DFT results

- YCuP$_2$ (space group I$\bar{4}$m2): r2SCAN meta-GGA density of states within about 0.2 eV of the Fermi level 0.213 states/eV per atom, mean Fermi velocity 5.047 10⁵ m/s, Drude plasma energy (mean over directions) 3.368 eV, Drude plasma energy (in the basal plane) 3.469 eV, Drude plasma energy (along c) 3.156 eV, resistivity times mean free path, ρλ (mean over directions) 27.58 10⁻¹⁶ Ω m²